Calculated properties

| formula | space group | system | method | distance of the lowest-energy site from the dislocation core centre [Å] |
|---|---|---|---|---|
| Ir | Fm-3m | Si on Ir's site at the 1/2⟨110⟩ 60° dislocation, Burgers vector 1/2⟨110⟩, line along ⟨110⟩, glide plane (111), one defect per 8.1 Å of line | PBEsol | 3.6 |